Simulation summary

Within r2SCAN+U, monoclinic F6 O1 Pb2 V1 (C2/c) is found to have a bulk modulus B of 52 GPa.